Simulation summary

With LC-ωPBE-D3(BJ)/SMD//B3LYP-D4, we obtain for the Ti–O bond-breaking reaction between HF2⁻ and Ti(OSiH3)2(OH)-OSiH3 (titanium silicate in the cluster approximation) under aqueous conditions (pathway with the entering group first bound to the metal, at 1 M etchant with 3 more explicit waters) (remark: this method missed its lab check; includes the metal's uptake of water; the metal may hold too few waters; forms with a further bridge, which can be much lower, were left out) a relative Gibbs energy of the pre-reactive complex (25 °C, separated reactants as zero) of 20.1 kJ/mol, a Gibbs free energy difference ΔG at 25 °C of transition state 1 (Ti-F formation accompanied by H transfer) with respect to the sum of the isolated reactants of 32.1 kJ/mol, a free-energy difference at 25 °C (first intermediate, with the bond intact and a non-water entering group attached to the metal, minus separated reactants) of -15.0 kJ/mol, a relative free energy of TS2 at 25 °C (Ti-F bond formation, separated reactants taken as zero) of 17.3 kJ/mol, a G(INT2) − G(separated reactants) at 25 °C (bond intact, new non-aqua ligand on the metal) of -36.4 kJ/mol and a ΔG(separated reactants → H-transfer TS3) at 25 °C of 1.8 kJ/mol. Calculations on borosilicate glass B-O scission by HF (aqueous, cluster model B(OH)2-OSi(OH)3) (2 additional explicit water molecules, 1 M etchant, associative mechanism) with DLPNO-CCSD(T)/CBS//B3LYP-D4 plus ωB97M-V/SMD solvation (remark: this method missed its lab check) yield a relative Gibbs energy of the pre-reactive complex (25 °C, separated reactants as zero) of 25.0 kJ/mol, a Gibbs free energy difference ΔG at 25 °C of transition state 1 (B-F formation accompanied by H transfer) with respect to the sum of the isolated reactants of 69.7 kJ/mol, a Gibbs free energy at 25 °C of adduct intermediate Int1 referenced to the infinitely separated reactants of 36.8 kJ/mol, a Gibbs energy ΔG of the 2nd intermediate (addition complex) relative to the infinitely separated reactants at 25 °C of 40.1 kJ/mol, a Gibbs free energy of TS3 (B-O bond cleavage) relative to the separated reactants at 25 °C of 49.7 kJ/mol and a G(product complex) − G(separated reactants) at 25 °C of 12.4 kJ/mol. Calculations on the H2C2O4-mediated scission of the Ga–N bond of the GaN cluster model Ga(OH)2(H2O)-NHGa(OH)2(H2O) in water (pathway with the entering group first bound to the metal, at 1 M etchant with 3 more explicit waters) with ωB97M-V/SMD//B3LYP-D4 (remark: this method missed its lab check; includes the metal's uptake of water; the metal may hold too few waters; forms with a further bridge, which can be much lower, were left out) yield a relative Gibbs energy of the pre-reactive complex (25 °C, separated reactants as zero) of -26.6 kJ/mol, a Gibbs free energy difference ΔG at 25 °C of transition state 1 (Ga-O formation accompanied by H transfer) with respect to the sum of the isolated reactants of -18.4 kJ/mol, a free-energy difference at 25 °C (first intermediate, with the bond intact and a non-water entering group attached to the metal, minus separated reactants) of -37.1 kJ/mol, a relative free energy of TS2 at 25 °C (Ga-O bond formation, separated reactants taken as zero) of -33.9 kJ/mol, a G(INT2) − G(separated reactants) at 25 °C (bond intact, new non-aqua ligand on the metal) of -80.4 kJ/mol and a G(product complex) − G(separated reactants) at 25 °C of -104.4 kJ/mol. Calculations on the aqueous oxidation of the Si-Ge bond of SiH2-Ge on an edge of a ten-atom cage cut from silicon and capped with H, as on a (100) face, with Si elsewhere (a cluster model of SiGe) by HO2⁻ (explicit solvation by 3 extra waters, 1 molar etchant, oxidation in more than one elementary step) with ωB97M-V/SMD//B3LYP-D4 (remark: this method missed its lab check) yield a relative Gibbs energy of the pre-reactive complex (25 °C, separated reactants as zero) of 17.4 kJ/mol, a Gibbs free energy of the first transition state (Si-O bond formation) relative to the separated reactants at 25 °C of 33.8 kJ/mol, a Gibbs free energy change for forming the intermediate adduct from the separated reactants at 25 °C of 5.0 kJ/mol, a ΔG(TS2) vs. separated reactants (Ge–O forming, Si–Ge and O–O breaking, 25 °C) of 45.8 kJ/mol and a G(product complex) − G(separated reactants) at 25 °C of -382.8 kJ/mol. With DLPNO-CCSD(T)/CBS//B3LYP-D4 plus ωB97M-V/SMD solvation, we obtain for the aqueous oxidation of the Ge-H bond of GeH3-H by H2O2 with HCl (3 further explicit waters, etchant at 1 mol/L, its parts already together, one-step oxidation) (remark: this method missed its lab check) a relative Gibbs energy of the pre-reactive complex (25 °C, separated reactants as zero) of 23.7 kJ/mol, a Gibbs energy at 25 °C of the activated complex (forming Ge···O and H···O, breaking Ge···H and O···O) minus that of the isolated reactants of 120.5 kJ/mol and a G(product complex) − G(separated reactants) at 25 °C of -368.6 kJ/mol. Calculations on Si(SiH3)3-SiH3 + HF + H3O⁺ (aqueous Si–Si cleavage, Si cluster model) (1 M pre-complexed etchant, +3 explicit H2O, direct reaction, no adduct formed) with LC-ωPBE-D3(BJ)/SMD//B3LYP-D4 (remark: this method missed its lab check) yield a relative Gibbs energy of the pre-reactive complex (25 °C, separated reactants as zero) of 30.9 kJ/mol, a Gibbs energy at 25 °C of the activated complex (forming Si···F, breaking Si···Si, transfer of 3 H) minus that of the isolated reactants of 186.5 kJ/mol and a G(product complex) − G(separated reactants) at 25 °C of -14.1 kJ/mol. Calculations on H3PO4-assisted hydrolysis of the Si–N bond in the SiBN cluster model SiF3-NHBH2 in aqueous solution (3 additional explicit water molecules, 1 M etchant, associative mechanism) with ωB97M-V/C-PCM//B3LYP-D4 (remark: this method missed its lab check) yield a relative Gibbs energy of the pre-reactive complex (25 °C, separated reactants as zero) of 27.7 kJ/mol, a Gibbs free energy at 25 °C of adduct intermediate Int1 referenced to the infinitely separated reactants of 27.9 kJ/mol, a ΔG‡(TS2, H transfer) measured from the separated reactants at 25 °C of 29.5 kJ/mol, a Gibbs energy ΔG of the 2nd intermediate (addition complex) relative to the infinitely separated reactants at 25 °C of 20.9 kJ/mol, a ΔG(separated reactants → H-transfer TS3) at 25 °C of 79.5 kJ/mol and a ΔG(separated reactants → adduct IM3) at 25 °C of 30.9 kJ/mol. Calculations on Si–As bond cleavage in SiH2(OH)–AsH2 (cluster model of As-doped Si) by aqueous NH2O⁻ (3 additional explicit water molecules, 1 M etchant, associative mechanism) with DLPNO-CCSD(T)/CBS//B3LYP-D4 plus ωB97M-V/SMD solvation (remark: this method missed its lab check) yield a relative Gibbs energy of the pre-reactive complex (25 °C, separated reactants as zero) of -20.3 kJ/mol, a Gibbs free energy of the first transition state (Si-O bond formation) relative to the separated reactants at 25 °C of 18.7 kJ/mol, a Gibbs free energy at 25 °C of adduct intermediate Int1 referenced to the infinitely separated reactants of -12.2 kJ/mol, a ΔG(separated reactants → Int2) at 25 °C, with the bond cleaved and a new substituent on the central atom of -30.3 kJ/mol, a ΔG(separated reactants → H-transfer TS3) at 25 °C of -16.5 kJ/mol and a G(product complex) − G(separated reactants) at 25 °C of -75.5 kJ/mol. With ωB97M-V/SMD//B3LYP-D4, we obtain for the oxidation of the Al–As bond in the AlAs cluster model AlCl2(H2O)-AsH2 by H2O2 in aqueous solution (explicit solvation by 3 extra waters, 1 molar etchant, oxidation in more than one elementary step) (remark: this method missed its lab check; includes the metal's uptake of water; the metal may hold too few waters) a relative Gibbs energy of the pre-reactive complex (25 °C, separated reactants as zero) of 3.1 kJ/mol, a free energy of TS1 (H transfer) relative to isolated reactants at 25 °C of 43.2 kJ/mol, a relative Gibbs free energy of INT1 vs. separated reactants (bond intact, no new non-water group on the metal, 25 °C) of -53.3 kJ/mol, a relative free energy of TS2 at 25 °C (Al-O bond formation, separated reactants taken as zero) of -13.8 kJ/mol, a G(INT2) − G(separated reactants) at 25 °C (bond intact, new non-aqua ligand on the metal) of -40.7 kJ/mol and a ΔG‡ of TS3 (step with 2 H transfers) with respect to the separated reactants at 25 °C of -12.8 kJ/mol. Calculations on aqueous acid attack by H3O⁺ on cluster-modeled ZrO2 (ZrF3-OZr(OH)3) with hydrolytic Zr-O bond rupture (3 additional explicit water molecules, 1 M etchant, hydrolysis) with PBE0-D3(BJ)/SMD//B3LYP-D4 (remark: this method missed its lab check; includes the metal's uptake of water; the metal may hold too few waters; forms with a further bridge, which can be much lower, were left out) yield a relative Gibbs energy of the pre-reactive complex (25 °C, separated reactants as zero) of -93.4 kJ/mol. Calculations on the aqueous cleavage of the Si-Si bond of SiH2-SiH2 in the ring SiH2(SiH2)4 (a cluster model of amorphous silicon) by water (direct pathway with no adduct intermediate, in pure water, 3 extra water molecules treated explicitly) with PBE0-D3(BJ)/SMD//B3LYP-D4 (remark: this method missed its lab check) yield a relative Gibbs energy of the pre-reactive complex (25 °C, separated reactants as zero) of 23.2 kJ/mol, a Gibbs free energy of TS1 relative to the separated reactants (Si-O formation, Si-Si cleavage, 2 H transfers) at 25 °C of 111.9 kJ/mol, a free energy at 25 °C of the bond-cleaved intermediate with a new group on the centre, relative to the isolated reactants of 97.1 kJ/mol, a relative Gibbs energy of TS2 (2 H transfers, 25 °C, separated reactants = 0) of 94.4 kJ/mol and a G(product complex) − G(separated reactants) at 25 °C of -35.6 kJ/mol. With ωB97M-V/C-PCM//B3LYP-D4, we obtain for the aqueous Zr(OH)F2-OZr(OH)3 + OH⁻ reaction (Zr–O cleavage, ZrO2 cluster model) (3 additional explicit water molecules, 1 M etchant, hydrolysis) (remark: this method missed its lab check; includes the metal's uptake of water; the metal may hold too few waters; forms with a further bridge, which can be much lower, were left out) a relative Gibbs energy of the pre-reactive complex (25 °C, separated reactants as zero) of -221.0 kJ/mol, a transition-state Gibbs energy with respect to the separated reactants (Zr–O scission, 25 °C) of -148.3 kJ/mol and a G(product complex) − G(separated reactants) at 25 °C of -170.3 kJ/mol. Calculations on Si-O scission of Si(CH2OH)(OH)2-OSiH3 by H2O aided by H3PO4 in water, modelling a low-k film or a silane-derived monolayer (3 additional explicit water molecules, 1 M etchant, associative mechanism) with ωB97M-V/C-PCM//B3LYP-D4 (remark: this method missed its lab check) yield a relative Gibbs energy of the pre-reactive complex (25 °C, separated reactants as zero) of 7.4 kJ/mol, a Gibbs free energy change for forming the intermediate adduct from the separated reactants at 25 °C of 77.4 kJ/mol, a ΔG(TS2, Si–O cleavage + H transfer) vs. separated reactants at 25 °C of 74.0 kJ/mol and a G(product complex) − G(separated reactants) at 25 °C of 20.2 kJ/mol. With ωB97M-V/SMD//B3LYP-D4, we obtain for water-induced Mo–N bond breaking at an oxidized molybdenum nitride surface under aqueous conditions (cluster model: MoO2(OH)-NHMoO2OH) (hydrolysis in pure water, 3 additional explicit water molecules) (remark: this method missed its lab check; includes the metal's uptake of water; the metal may hold too few waters; forms with a further bridge, which can be much lower, were left out) a relative Gibbs energy of the pre-reactive complex (25 °C, separated reactants as zero) of -22.6 kJ/mol, a transition-state Gibbs energy with respect to the separated reactants (Mo–N scission, 25 °C) of 1.1 kJ/mol and a G(product complex) − G(separated reactants) at 25 °C of -81.8 kJ/mol. With PBE0-D3(BJ)/SMD//B3LYP-D4, we obtain for Cl2 oxidation of the Si–H bond in Si(OSiH3)3-H in water (cluster model of native oxide on Si) (oxidation by a one-step mechanism, 1 mol dm⁻³ etchant, 3 explicit water molecules added) (remark: this method missed its lab check) a relative Gibbs energy of the pre-reactive complex (25 °C, separated reactants as zero) of 37.6 kJ/mol, a Gibbs energy of the transition state relative to the separated reactants (Si-O forms, H-Cl forms, Si-H breaks, Cl-Cl breaks and H transfer, 25 °C) of 62.5 kJ/mol and a G(product complex) − G(separated reactants) at 25 °C of -302.4 kJ/mol. With r2SCAN-D4/SMD//B3LYP-D4, we obtain for the aqueous oxidation of the Ge-Si bond of GeH2(SiH3)-SiH3 (a cluster model of SiGe) by H2O2 (1 further explicit water, etchant at 1 mol/L, multistep oxidation) (remark: this method missed its lab check) a relative Gibbs energy of the pre-reactive complex (25 °C, separated reactants as zero) of 26.1 kJ/mol, a Gibbs free energy of the first transition state (Si-O bond formation) relative to the separated reactants at 25 °C of 134.3 kJ/mol, a Gibbs free energy of the intermediate (bond intact) relative to the separated reactants at 25 °C of 127.5 kJ/mol, a Gibbs energy of the second transition state relative to the separated reactants (Ge-O forms, Ge-Si breaks and O-O breaks, 25 °C) of 115.3 kJ/mol and a G(product complex) − G(separated reactants) at 25 °C of -390.3 kJ/mol. With DLPNO-CCSD(T)/CBS//B3LYP-D4 plus ωB97M-V/SMD solvation, we obtain for the aqueous AlCl2(H2O)-NH2 + HF reaction (Al–N cleavage, AlN cluster model) (pathway with the entering group first bound to the metal, at 1 M etchant with 3 more explicit waters) (remark: this method missed its lab check; includes the metal's uptake of water; the metal may hold too few waters) a relative Gibbs energy of the pre-reactive complex (25 °C, separated reactants as zero) of -10.9 kJ/mol, a Gibbs free energy of the first transition state (Al-F bond formation) relative to the separated reactants at 25 °C of 45.6 kJ/mol, a Gibbs free energy change from the separated reactants to the bond-intact intermediate bearing a new non-water ligand on the metal center at 25 °C of -44.2 kJ/mol, a ΔG(TS2, Al–N cleavage + H transfer) vs. separated reactants at 25 °C of 13.4 kJ/mol and a G(product complex) − G(separated reactants) at 25 °C of -47.2 kJ/mol. Calculations on SiHF2-SiH3 + H2O2 + F⁻ in water, oxidation at the Si-Si bond (cluster model of silicon) (3 additional explicit water molecules, 1 M preassociated etchant, stepwise oxidation) with LC-ωPBE-D3(BJ)/SMD//B3LYP-D4 (remark: this method missed its lab check) yield a relative Gibbs energy of the pre-reactive complex (25 °C, separated reactants as zero) of 18.3 kJ/mol, a Gibbs free energy at 25 °C of adduct intermediate Int1 referenced to the infinitely separated reactants of 9.1 kJ/mol, a relative Gibbs energy of TS2 (3 H transfers, 25 °C, separated reactants = 0) of 30.3 kJ/mol, a Gibbs energy ΔG of the 2nd intermediate (addition complex) relative to the infinitely separated reactants at 25 °C of 8.2 kJ/mol, a Gibbs energy of the third transition state relative to the separated reactants (Si-O forms, Si-Si breaks, O-O breaks and 3 H transfers, 25 °C) of 59.4 kJ/mol and a G(product complex) − G(separated reactants) at 25 °C of -555.4 kJ/mol. Calculations on aqueous acid attack by H3O⁺ on cluster-modeled SiO2 (Si(OSiH3)(OH)2-OSiH3) with hydrolytic Si-O bond rupture (no explicit water beyond the model, etchant concentration 1 mol·L⁻¹, associative mechanism) with DLPNO-CCSD(T)/CBS//B3LYP-D4 plus ωB97M-V/SMD solvation (remark: this method missed its lab check; with so few waters the separated reactants lie too high, so the etchant seems too reactive) yield a relative Gibbs energy of the pre-reactive complex (25 °C, separated reactants as zero) of 2.3 kJ/mol, a Gibbs free energy of the first transition state (Si-O bond formation) relative to the separated reactants at 25 °C of 78.4 kJ/mol, a Gibbs free energy change for forming the intermediate adduct from the separated reactants at 25 °C of 57.0 kJ/mol, a Gibbs energy of the Si–O cleavage transition state (TS2) at 25 °C measured from the reactants at infinite separation of 71.0 kJ/mol and a G(product complex) − G(separated reactants) at 25 °C of 43.0 kJ/mol. Calculations on H3O⁺-assisted cleavage of the Sc–N bond by HF in water for the ScF2(H2O)-NHSc(OH)2(H2O) cluster model of ScN (microsolvated by 3 additional H2O, c(preassociated etchant) = 1 mol/L, entering ligand first adds to the metal center) with ωB97M-V/SMD//B3LYP-D4 (remark: this method missed its lab check; includes the metal's uptake of water; the metal may hold too few waters; forms with a further bridge, which can be much lower, were left out) yield a relative Gibbs energy of the pre-reactive complex (25 °C, separated reactants as zero) of -173.0 kJ/mol, a Gibbs free energy of the first transition state (Sc-F bond formation) relative to the separated reactants at 25 °C of -140.7 kJ/mol, a Gibbs free energy change from the separated reactants to the bond-intact intermediate bearing a new non-water ligand on the metal center at 25 °C of -199.8 kJ/mol, a ΔG(TS2, Sc–N cleavage + H transfer) vs. separated reactants at 25 °C of -140.7 kJ/mol and a G(product complex) − G(separated reactants) at 25 °C of -270.3 kJ/mol. Calculations on Si nitride Si-N bond cleavage by HF2⁻ (SiF3-N(SiH3)2 cluster, aqueous phase) (no explicit water beyond the model, etchant concentration 1 mol·L⁻¹, associative mechanism) with ωB97M-V/C-PCM//B3LYP-D4 (remark: this method missed its lab check; with so few waters the separated reactants lie too high, so the etchant seems too reactive) yield a relative Gibbs energy of the pre-reactive complex (25 °C, separated reactants as zero) of 28.7 kJ/mol, a Gibbs free energy at 25 °C of adduct intermediate Int1 referenced to the infinitely separated reactants of -34.1 kJ/mol, a G_rel of the second TS (H transfer and Si–F bond formation, 25 °C, zero at the isolated reactants) of 20.5 kJ/mol, a Gibbs energy ΔG of the 2nd intermediate (addition complex) relative to the infinitely separated reactants at 25 °C of -77.7 kJ/mol, a Gibbs free energy of TS3 (Si-N bond cleavage) relative to the separated reactants at 25 °C of -69.1 kJ/mol and a G(product complex) − G(separated reactants) at 25 °C of -81.5 kJ/mol. Calculations on aqueous-phase silicon–oxygen bond scission by H2F3⁻ in silicon oxynitride modeled as the Si(NH2)(OH)2-OSiH3 cluster (3 additional explicit water molecules, 1 M etchant, associative mechanism) with r2SCAN-D4/SMD//B3LYP-D4 (remark: this method missed its lab check) yield a relative Gibbs energy of the pre-reactive complex (25 °C, separated reactants as zero) of -16.3 kJ/mol, a Gibbs free energy of the first transition state (Si-F bond formation) relative to the separated reactants at 25 °C of 10.4 kJ/mol, a Gibbs free energy at 25 °C of adduct intermediate Int1 referenced to the infinitely separated reactants of -48.6 kJ/mol, a G_rel of the second TS (H transfer and Si–F bond formation, 25 °C, zero at the isolated reactants) of -7.5 kJ/mol, a Gibbs energy ΔG of the 2nd intermediate (addition complex) relative to the infinitely separated reactants at 25 °C of -30.9 kJ/mol and a ΔG(separated reactants → H-transfer TS3) at 25 °C of -26.2 kJ/mol. Calculations on the Si–H bond of the cluster SiH(NH2)2–H (hydrogen-rich nitride/polysilazane model) oxidized by aqueous H2O2 (explicit solvation by 3 extra waters, 1 molar etchant, oxidation in more than one elementary step) with ωB97M-V/C-PCM//B3LYP-D4 (remark: this method missed its lab check) yield a relative Gibbs energy of the pre-reactive complex (25 °C, separated reactants as zero) of 22.5 kJ/mol, a Gibbs energy change at 25 °C on going from the separated reactants to transition state 1 (Si-O formation accompanied by 2 H transfers) of 69.6 kJ/mol, a Gibbs free energy at 25 °C of adduct intermediate Int1 referenced to the infinitely separated reactants of 59.3 kJ/mol, a Gibbs energy ΔG of the 2nd intermediate (addition complex) relative to the infinitely separated reactants at 25 °C of -9.3 kJ/mol, a third transition-state free energy at 25 °C for silicon–oxygen bond formation with hydrogen transfer, referenced to infinitely separated reactants of 53.0 kJ/mol and a ΔG(separated reactants → adduct IM3) at 25 °C of 31.7 kJ/mol. With ωB97M-V/C-PCM//B3LYP-D4, we obtain for the aqueous cleavage of the Mo-O bond of MoO2(OH)-OMoO2OH (a cluster model of MoO3) by HF with H3O⁺ (3 further explicit waters, etchant at 1 mol/L, its parts already together, a path on which the metal first binds the new group) (remark: this method missed its lab check; includes the metal's uptake of water; the metal may hold too few waters; forms with a further bridge, which can be much lower, were left out) a relative Gibbs energy of the pre-reactive complex (25 °C, separated reactants as zero) of -3.5 kJ/mol, a Gibbs free energy of the first transition state (Mo-F bond formation) relative to the separated reactants at 25 °C of 14.6 kJ/mol, a free-energy difference at 25 °C (first intermediate, with the bond intact and a non-water entering group attached to the metal, minus separated reactants) of -44.4 kJ/mol, a G(INT2) − G(separated reactants) at 25 °C (bond intact, new non-aqua ligand on the metal) of -16.0 kJ/mol and a G(product complex) − G(separated reactants) at 25 °C of -40.5 kJ/mol. With DLPNO-CCSD(T)/CBS//B3LYP-D4 plus ωB97M-V/SMD solvation, we obtain for the aqueous cleavage of the Ge-N bond of GeF3-NH2 (a cluster model of the oxidised surface of a nitride of Ge) by HCl (3 further explicit waters, etchant at 1 mol/L, its parts already together, associative path) (remark: this method missed its lab check) a relative Gibbs energy of the pre-reactive complex (25 °C, separated reactants as zero) of 29.0 kJ/mol, a Gibbs free energy at 25 °C of adduct intermediate Int1 referenced to the infinitely separated reactants of -7.8 kJ/mol, a Gibbs energy ΔG of the 2nd intermediate (addition complex) relative to the infinitely separated reactants at 25 °C of -37.5 kJ/mol, a Gibbs energy of the third activated complex (Ge-O bond forming) minus the summed Gibbs energies of the individual reactants at 25 °C of -32.9 kJ/mol, a ΔG(separated reactants → adduct IM3) at 25 °C of -71.3 kJ/mol and a free energy of transition state TS4 relative to the separated reactants, Ge-N cleavage and transfer of 3 H, 25 °C of 15.6 kJ/mol. With r2SCAN-D4/SMD//B3LYP-D4, we obtain for Si-Si bond breaking in Si(OH)2-Si by H2O with NH3 assistance, edge site, ten-atom Si cage with H termination, (100)-face cluster model, aqueous (3 additional explicit water molecules, 1 M etchant, associative mechanism) (remark: this method missed its lab check) a relative Gibbs energy of the pre-reactive complex (25 °C, separated reactants as zero) of -4.2 kJ/mol, a Gibbs free energy difference ΔG at 25 °C of transition state 1 (Si-O formation accompanied by H transfer) with respect to the sum of the isolated reactants of 36.6 kJ/mol, a Gibbs free energy at 25 °C of adduct intermediate Int1 referenced to the infinitely separated reactants of 28.0 kJ/mol, a ΔG(TS2, Si–Si cleavage) vs. separated reactants at 25 °C of 28.9 kJ/mol, a ΔG(separated reactants → Int2) at 25 °C, with the bond cleaved and a new substituent on the central atom of -0.9 kJ/mol and a ΔG(separated reactants → H-transfer TS3) at 25 °C of 0.6 kJ/mol. With r2SCAN-D4/SMD//B3LYP-D4, we obtain for aqueous acid attack by H3O⁺ on cluster-modeled TiO2 (Ti(OH)3-OTi(OH)3) with hydrolytic Ti-O bond rupture (6 additional explicit water molecules, 1 M etchant, hydrolysis) (remark: this method missed its lab check; includes the metal's uptake of water; the metal may hold too few waters; forms with a further bridge, which can be much lower, were left out) a relative Gibbs energy of the pre-reactive complex (25 °C, separated reactants as zero) of -37.6 kJ/mol, a transition-state Gibbs energy with respect to the separated reactants (Ti–O scission, 25 °C) of 21.5 kJ/mol and a G(product complex) − G(separated reactants) at 25 °C of -2.8 kJ/mol. Calculations on Si–O bond cleavage in Si(OSiH3)3-OSiH3 (SiO2 cluster model) by HO2⁻ in aqueous solution with the anion's O–O bond left intact (3 additional explicit water molecules, 1 M etchant, associative mechanism) with LC-ωPBE-D3(BJ)/SMD//B3LYP-D4 (remark: this method missed its lab check) yield a relative Gibbs energy of the pre-reactive complex (25 °C, separated reactants as zero) of 29.0 kJ/mol, a Gibbs free energy of the first transition state (Si-O bond formation) relative to the separated reactants at 25 °C of 46.8 kJ/mol, a Gibbs free energy change for forming the intermediate adduct from the separated reactants at 25 °C of 10.1 kJ/mol, a ΔG(TS2, Si–O cleavage + H transfer) vs. separated reactants at 25 °C of 62.3 kJ/mol and a G(product complex) − G(separated reactants) at 25 °C of 28.0 kJ/mol. Calculations on H3PO4 attack on cluster-modeled low-k organosilicate (Si(CH3)F2-OSiH3) in water with Si-O bond rupture (3 additional explicit water molecules, 1 M etchant, associative mechanism) with PBE0-D3(BJ)/SMD//B3LYP-D4 (remark: this method missed its lab check) yield a relative Gibbs energy of the pre-reactive complex (25 °C, separated reactants as zero) of 30.8 kJ/mol, a Gibbs free energy of the first transition state (Si-O bond formation) relative to the separated reactants at 25 °C of 55.4 kJ/mol, a Gibbs free energy at 25 °C of adduct intermediate Int1 referenced to the infinitely separated reactants of 48.8 kJ/mol, a ΔG‡(TS2, H transfer) measured from the separated reactants at 25 °C of 62.2 kJ/mol, a Gibbs energy ΔG of the 2nd intermediate (addition complex) relative to the infinitely separated reactants at 25 °C of 61.7 kJ/mol and a G(product complex) − G(separated reactants) at 25 °C of 30.5 kJ/mol. Calculations on the aqueous In(NH2)2(NH3)-NHIn(NH2)2(NH3) + HF2⁻ reaction (In–N cleavage, InN cluster model) (pathway with the entering group first bound to the metal, at 1 M etchant with 3 more explicit waters) with ωB97M-V/C-PCM//B3LYP-D4 (remark: this method missed its lab check; includes the metal's uptake of water; the metal may hold too few waters; forms with a further bridge, which can be much lower, were left out) yield a relative Gibbs energy of the pre-reactive complex (25 °C, separated reactants as zero) of -155.1 kJ/mol, a Gibbs free energy of the first transition state (In-F bond formation) relative to the separated reactants at 25 °C of -140.5 kJ/mol, a Gibbs free energy change from the separated reactants to the bond-intact intermediate bearing a new non-water ligand on the metal center at 25 °C of -161.9 kJ/mol, a Gibbs energy of the In–N cleavage transition state (TS2) at 25 °C measured from the reactants at infinite separation of -113.2 kJ/mol and a G(product complex) − G(separated reactants) at 25 °C of -147.5 kJ/mol. With LC-ωPBE-D3(BJ)/SMD//B3LYP-D4, we obtain for cleavage of the SiHF-Si back bond (the Si-Si bond) by aqueous HF and H3O⁺ on an edge of a ten-atom Si cluster capped with H, representing a Si(100) face (extra explicit H2O: 3, etchant: 1 mol/L, preassociated, mechanism: associative) (remark: this method missed its lab check) a relative Gibbs energy of the pre-reactive complex (25 °C, separated reactants as zero) of 28.8 kJ/mol, a Gibbs free energy change for forming the intermediate adduct from the separated reactants at 25 °C of 47.8 kJ/mol, a Gibbs free energy of TS2 (Si–Si cleavage with 2 H transfers) relative to the separated reactants at 25 °C of 118.9 kJ/mol and a G(product complex) − G(separated reactants) at 25 °C of -49.4 kJ/mol. Calculations on the oxidation of the Ga–As bond in the GaAs cluster model Ga(OH)2(H2O)-AsH2 by Cl2 in aqueous solution (explicit solvation by 3 extra waters, 1 molar etchant, oxidation in more than one elementary step) with r2SCAN-D4/SMD//B3LYP-D4 (remark: this method missed its lab check; includes the metal's uptake of water; the metal may hold too few waters) yield a relative Gibbs energy of the pre-reactive complex (25 °C, separated reactants as zero) of -6.8 kJ/mol, a Gibbs energy of the intermediate relative to the separated reactants (with the bond whole and no new group other than water on the metal after the oxidant has split, 25 °C) of -196.7 kJ/mol, a ΔG of TS2 relative to the separated reactants (Ga–Cl formation and Ga–As cleavage, 25 °C) of -186.3 kJ/mol and a G(product complex) − G(separated reactants) at 25 °C of -288.3 kJ/mol.